Simulation summary

The neutral C vacancy (VC) (next to 1 Ge and 3 Si) in monoclinic GeSi3C in Cm, monoclinic (40-atom supercell) was studied in DFT-r2SCAN, where its mean outward relaxation of the nearest neighbours around the defect equals -0.284 angstrom and its largest displacement of a host atom equals 1.666 angstrom. Within DFT-r2SCAN, the neutral Pd vacancy (VPd) in rhombohedral Ca4PdAu2Ag in R-3m, rhombohedral (32-atom supercell) is found to have a mean outward relaxation of the nearest neighbours around the defect of 0.044 angstrom and a largest displacement of a host atom of 0.049 angstrom. Within DFT-r2SCAN, the neutral Ta vacancy (Vac_Ta) (site 3 of 3) in tetragonal Ta3V4Sn in P4/mmm, tetragonal (32-atom supercell) is found to have a mean outward relaxation of the nearest neighbours around the defect of -0.111 angstrom and a largest displacement of a host atom of 0.114 angstrom. The neutral Zn vacancy (VZn) (site 2 of 2) in monoclinic HZn2BO4 in P2_1, monoclinic (32-atom supercell) was studied in DFT-r2SCAN, where its mean outward relaxation of the nearest neighbours around the defect equals 0.219 angstrom and its largest displacement of a host atom equals 0.328 angstrom. Within DFT-r2SCAN, a neutral Ir-on-Si antisite (next to 3 Ir) in Ca3Ir2Si4 in C2/m (27-atom cell) is found to have a mean outward relaxation of the nearest neighbours around the defect of -0.038 angstrom and a largest displacement of a host atom of 0.225 angstrom. The neutral O vacancy (VO) in cubic CdO in Pm-3n, cubic (24-atom supercell) was studied in DFT-r2SCAN, where its mean outward relaxation of the nearest neighbours around the defect equals -0.209 angstrom and its largest displacement of a host atom equals 0.217 angstrom. Within DFT-HSE06, the neutral N vacancy (VN) in monoclinic ordered Sc1.5Al1.5NO3 in C2/m, monoclinic (28-atom supercell) is found to have a mean outward relaxation of the nearest neighbours around the defect of -0.014 angstrom and a largest displacement of a host atom of 0.122 angstrom. The neutral Au vacancy (VAu) in hexagonal SrAu2In in P6_3/mmc, hexagonal (32-atom supercell) was studied in DFT-r2SCAN, where its mean outward relaxation of the nearest neighbours around the defect equals -0.016 angstrom and its largest displacement of a host atom equals 0.087 angstrom. A neutral Cu-on-Zr antisite (CuZr) in orthorhombic Cu2MnZrS4 in Fmm2, orthorhombic (32-atom supercell) was studied in DFT-PBEsol, where its mean outward relaxation of the nearest neighbours around the defect equals -0.155 angstrom and its largest displacement of a host atom equals 0.169 angstrom. The neutral S vacancy (VS) (site 4 of 6) in trigonal Mo2SnS6 in P3m1, trigonal (36-atom supercell) was studied in r²SCAN+rVV10, where its mean outward relaxation of the nearest neighbours around the defect equals -0.001 angstrom and its largest displacement of a host atom equals 0.108 angstrom. A neutral Mo-on-Te antisite (MoTe) (site 4 of 4) in orthorhombic TiMo3Te8 in Pmm2, orthorhombic (24-atom supercell) was studied in r²SCAN+rVV10, where its mean outward relaxation of the nearest neighbours around the defect equals -0.154 angstrom and its largest displacement of a host atom equals 0.179 angstrom. Within DFT-r2SCAN, the neutral Zn vacancy (VZn) (site 1 of 2) in monoclinic ordered Cd0.4Hg0.2Zn0.4Te in Cm, monoclinic (30-atom supercell) is found to have a mean outward relaxation of the nearest neighbours around the defect of -0.090 angstrom and a largest displacement of a host atom of 0.327 angstrom.